Simulation summary

Compound & Symmetry & Functional & Remark & Result \\
\hline
TiNb3Si8 & Cm & r2SCAN meta-GGA & - & mean Nb–neighbor distance (10 nearest neighbors) 2.705 Å; mean Ti–neighbor distance (10 nearest neighbors) 2.677 Å \\
LiHfPdAl & F$\bar{4}$3m & mTASK & - & computed electronic band gap 1.36 eV \\
Y$_2$Sc$_2$As$_3$S & Cmmm & r2SCAN+rVV10 & doubtful: it includes the strain energy of another functional's geometry & mixing energy relative to Sc$_4$As$_3$S and Y$_4$As$_3$S in the Cmmm structure 53.01 meV atom⁻¹ \\
Ta3NbTe8 & R-3m & BEEF-vdW & - & formation energy per atom -0.30 eV/atom \\
CoNi$_4$Al$_5$ & P4/mmm & PET-OMat-S (machine-learned potential) & - & single-crystal elastic constant C44 123.2 GPa; ν$_{VRH}$ 0.299; longitudinal acoustic velocity (polycrystalline average) 6.595 km s⁻¹; transverse acoustic velocity v$_T$ in polycrystalline form 3.529 km s⁻¹; Debye temperature from elastic constants 513.3 K \\
SbAsV2O8 & P2 & r2SCAN meta-GGA & - & volume 16.2 A^3/atom \\
NiCuAl & Imm2 & PET-OMat-S (machine-learned potential) & - & lowest optical phonon frequency at Γ (imaginary shown as negative) 176.7 cm⁻¹ \\
Sc$_2$TiZn$_3$ & Cmmm & DFT (PBEsol) & - & bulk modulus 95 GPa \\